Q: What does PBE give for Ga5P4Sb (space group Imm2)?
A: The a-axis length is 3.990 Å, the cell length b is 19.96 Å, the c-axis lattice parameter is 5.631 Å, the mass density is 4.400 g cm⁻³, the mean nearest-neighbour distance is 2.409 Å and the average nearest-neighbor distance around Ga (CN = 4) is 2.446 Å.

Q: What does PBEsol give for a substitutional Ge impurity at the Si site in hexagonal Ti<sub>5</sub>Si<sub>3</sub> (1/12 substitution)?
A: The a-axis length is 7.408 Å, the c-axis lattice parameter is 5.077 Å, the average bond length at the dopant site (11 nearest neighbors) is 2.719 Å and the ΔV<sub>atom</sub>/V<sub>atom</sub> is 0.345 %.

Task: estimate the r2SCAN result for monoclinic scandium gallium aluminum nitride Sc<sub>3</sub>Ga<sub>2</sub>AlN<sub>6</sub> (space group Cm).
Answer: a-axis length 11.43 Å, cell length b 3.372 Å and c-axis lattice parameter 7.733 Å

Q: What does r2SCAN give for In2GaAlP4 (space group P-4m2)?
A: The a-axis length is 4.009 Å and the c-axis lattice parameter is 11.39 Å.